Crystal	Symmetry	System	Theory	Mean lattice constant a (of the host's cell) [Å]
copper	Fm-3m	ordered alloy with platinum at a site fraction x = 1/16 on the copper sublattice, neutral Cu15Pt cell of symmetry Im-3m	DFT (PBEsol)	3.591